Computed values

[HSE06 ΔSCF on r2SCAN+rVV10 geometries] monoclinic HfO2(001) after amination, with bridge-bonded NH2 at 3.8 nm⁻² and bridge-bonded OH at 3.8 nm⁻², Hf atom (in C6H18HfN3; bonded to 3 N, and to N and 2 O of the surface) of the adsorbed product of the step N-H* + Hf(NMe2)4 → N-Hf(NMe2)3* + HNMe2, at a coverage of 0.95/nm² (remark: its lab check passed, but had no case like this; the surface is metastable, as it has a lower form; the product may have lower forms; less sure for a transition metal in a compound): core-level Hf 4f7/2 binding-energy shift (relative to the substrate's own line) = -0.92 eV